Simulation summary

Formula; Symmetry; Functional; Remark; E_form [eV/atom]
Hf3Nb2Al3; P63/mcm; PBE; doubtful: it includes the strain energy of another functional's geometry; -0.34
Zn₂VP₂O₉; I4cm; PBE+U; -; -2.44